Calculated properties

Q: What does DFT (PBEsol) give for the tetragonal Cr4Rh4Ni5 (110) surface (I4/m) (6.5 Å film)?
A: The WF is 4.40 eV.

Q: What does PBEsol+SOC give for the tetragonal Ba2Cd (110) surface (I4/mmm) (8.9 Å film)?
A: The WF is 2.59 eV.

Task: estimate the DFT (PBEsol) result for the monoclinic Cu2InSe2S (010) surface (Cc) (17.6 Å film).
Answer: WF 5.46 eV

Q: What does DFT (PBEsol) give for the rhombohedral MnNi3 (0001) surface (R-3m) (4.0 Å film)?
A: The WF is 4.87 eV.

Task: estimate the HSE12s result for the tetragonal Sc5SiS4 (110) surface (I4/m) (17.5 Å film).
Answer: WF 2.48 eV

Q: What does DFT (PBEsol) give for a (110)-oriented slab of Ca2Pd2In3 (about 8 Å thick (on the ordered crystal's own axes), with Li for the outermost Ca)?
A: The WF is 4.04 eV.

Q: What does HSE06 hybrid DFT give for the rhombohedral W7Cr6 (10-11) surface (R-3m) (8.2 Å film)?
A: The WF is 4.50 eV.

Task: estimate the HSE06 hybrid DFT result for the hexagonal Sc3Pt2Ag3 (10-10) surface (P-62m) (6.3 Å film).
Answer: WF 3.61 eV

Q: What does HSE06 hybrid DFT give for the orthorhombic MoRu6Al5 (001) surface (Immm) (19.0 Å film)?
A: The WF is 4.76 eV.

Task: estimate the optB86b-vdW result for the tetragonal SrPdAl3 (100) surface (I4mm) (8.7 Å film).
Answer: WF 3.87 eV

Task: estimate the DFT (PBEsol) result for the tetragonal Hf4RuZn3 (110) surface (P4/mmm) (11.5 Å film).
Answer: WF 4.32 eV

Q: What does DFT-LDA give for the tetragonal AgSnBi (100) surface (I4mm) (5.0 Å film)?
A: The WF is 4.19 eV.

Q: What does HSE06 hybrid DFT give for the (11-20) surface of LaYGa2Al2 (P-3m1) (8.6 Å film)?
A: The WF is 3.99 eV.

Task: estimate the HSE06 hybrid DFT result for the monoclinic Sc2Te (100) surface (C2/m) (15.0 Å film).
Answer: WF 3.66 eV

Q: What does DFT (PBEsol) give for the tetragonal Ca4Sb2N (100) surface (I4/mmm) (9.5 Å film)?
A: The WF is 3.95 eV.

Q: What does HSE12s give for a (110)-oriented slab of WMoPt4 (about 8 Å thick, with Ti for the outermost Mo)?
A: The WF is 4.84 eV.

Q: What does rev-vdW-DF2 give for the (11-20) surface of BaRh2Zn (R3m) (6.6 Å film)?
A: The WF is 3.30 eV.

Q: What does DFT-LDA give for a (110)-oriented slab of ScNi (about 9 Å thick, with Pd for the outermost Ni)?
A: The WF is 3.90 eV.

Task: estimate the rVV10 result for the hexagonal Fe3Si (0001) surface (P63/mmc) (4.1 Å film).
Answer: WF 5.04 eV

Task: estimate the HSE12 result for the tetragonal Sr2AgZn (110) surface (P4/mmm) (5.4 Å film).
Answer: WF 2.50 eV

Task: estimate the optB88-vdW result for the (11-20) surface of LaRhGe (P63/mmc) (8.5 Å film).
Answer: WF 3.95 eV

Task: estimate the DFT-LDA result for the rhombohedral Ru2RhCoAl4 (11-20) surface (R3m) (10.4 Å film).
Answer: WF 4.97 eV

Task: estimate the HISS+SOC result for the tetragonal LaYAgZn (110) surface (P4mm) (7.7 Å film).
Answer: WF 3.22 eV

Task: estimate the DFT-LDA result for a 2D sheet of monoclinic GeSbTe3 (P21/m) (1 layer).
Answer: WF 5.06 eV